When a Ga atom (bonded to 4 O; 2.46 Å from the defect) at interstitial H (charge +1; as a hydroxyl; nearest metals Ga at 2.5 Å, Ga at 2.5 Å, Zn at 2.6 Å, In at 2.9 Å and In at 3.2 Å) in amorphous InGaZnO4 of low density (4.75 g/cm³) is calculated with HSE06 on r²SCAN geometries (remark: such values missed their lab check; a learned potential made the glass; the structure isn't a minimum in HSE06), the ⁷¹Ga quadrupolar coupling constant C_Q is -14.6 MHz. When a Ga atom (bonded to 4 O; 2.76 Å from the defect) at interstitial H (charge +1; as a hydroxyl; nearest metals Ga at 2.2 Å, Ga at 2.3 Å, Ga at 2.6 Å, Ga at 2.8 Å and Ga at 3.4 Å) in amorphous gallium zinc oxide with an atomic Ga:Zn ratio of 2:1 is calculated with HSE06 on r²SCAN geometries (remark: such values missed their lab check; a learned potential made the glass), the ⁷¹Ga quadrupolar coupling constant C_Q is 28.5 MHz.